Calculated properties

At the HSE06 level, substitutional Mo on the Ta site in orthorhombic tantalum(V) nitride (occupying 8f with 6 N neighbours at an average 2.09 Å) shows an emission width at 300 K (hole capture at charge 0) of 0.53 eV.
At the HSE06 level, an interstitial H atom in PZT 50/50 [R3m] (remark: a lower state may be missing; a charge may not be stable) shows an emission width at 300 K (hole capture at charge 0) of 0.64 eV.
According to DD-RSH-CAM, interstitial Mo in γ-InSe [R3m] (remark: a lower state may be missing; this method missed its lab check on levels) has an emission width at 300 K (hole capture at charge +1) of 0.25 eV.
At the HSE06 level, an interstitial Ti atom in tetragonal rutile tin dioxide (remark: a lower state may be missing; this method missed its lab check on levels) shows an emission width at 300 K (hole capture at charge +3) of 0.70 eV.
At the HSE06 level, interstitial Mo in cubic BAs [F-43m] (remark: a lower state may be missing; this method missed its lab check on levels) shows an emission width at 300 K (electron capture at charge +1) of 0.18 eV.
At the HSE06 level, substitutional Ni on the Al site in In₃AlAs₄ [P4̄3m] (ordered phase of the alloy) (remark: this method missed its lab check on levels) shows an emission width at 300 K (electron capture at charge 0) of 0.25 eV.
At the HSE06 level, substitutional Cr on the Ti site in tetragonal barium titanate [P4mm] (remark: the perfect host is probably unstable at 0 K; a charge may not be stable; this method missed its lab check on levels) shows an emission width at 300 K (electron capture at charge 0) of 0.81 eV.
At the HSE06 level, an interstitial Ti atom in ferroelectric lithium tantalate [R3c] (remark: a lower state may be missing; the guest may have taken a host atom's site; this method missed its lab check on levels) shows an emission width at 300 K (hole capture at charge +3) of 0.74 eV.
At the HSE06 level, substitutional Au on the Si site in sinoite (disilicon dinitride oxide) shows an emission width at 300 K (electron capture at charge -1) of 0.65 eV.
According to DD-RSH-CAM, substitutional Li on the C site in 4H-silicon carbide (lattice site of multiplicity 2 and Wyckoff letter a, bonded to 4 Si, bond lengths averaging 1.89 Å) (remark: a charge may not be stable) has an emission width at 300 K (electron capture at charge +2) of 0.46 eV.
According to DD-RSH-CAM, vanadium (V, which isn't a vacancy) on Hf's site in monoclinic HfO2 [P21/c] (remark: this method missed its lab check on levels) has an emission width at 300 K (electron capture at charge 0) of 0.82 eV.
According to HSE06, substitutional Pt on the Ta site in B-tantalum pentoxide has an emission width at 300 K (electron capture at charge 0) of 0.73 eV.
At the HSE06 level, Cu on Al's site in YAl3N4 [Cm] (an ordered alloy, on the 2a site with 4 N neighbours at a mean 1.96 Å) (remark: this method missed its lab check on levels) shows an emission width at 300 K (hole capture at charge -2) of 0.56 eV.
According to HSE06, substitutional Fe on the Sc site in ScAl₇N₈ [Cm] (ordered phase of the alloy) (remark: this method missed its lab check on levels) has an emission width at 300 K (hole capture at charge -1) of 0.59 eV.
At the DD-RSH-CAM level, substitutional vanadium on the In site in indium gallium zinc oxide [R3m] (remark: this method missed its lab check on levels) shows an emission width at 300 K (hole capture at charge 0) of 0.71 eV.
At the DD-RSH-CAM level, interstitial Mg in cubic Sc2O3 [Ia-3] (remark: a lower state may be missing; the carriers may be the host's own; this method missed its lab check on levels) shows an emission width at 300 K (hole capture at charge +1) of 0.69 eV.